Crystal, Symmetry, Case, Theory, Remark, Result
Bi2Sb2STe5, "P-1, #2", "Hf substituting for Sb (Hf_Sb), 1 out of 6", DFT (LDA), doubtful: it includes the strain energy of another functional's geometry, substitution energy -1.98 eV
(010)-oriented In2Al3P3As2 surface, "Imm2, #44", 8.1-Å-thick slab, hybrid DFT (HSE06), -, calculated lowest direct bandgap 2.054 eV